Simulation summary

formula & space group & method & mean atomic volume [Å^3/atom] \\
\hline
Sn$_2$Ca$_4$F & No. 139 & r²SCAN & 27 \\
Li2ThSnBr8 & P-1 & r2SCAN+rVV10 & 32 \\
Cr$_3$W & No. 225 & r²SCAN & 13 \\
In$_2$AuSc & No. 139 & r²SCAN & 21 \\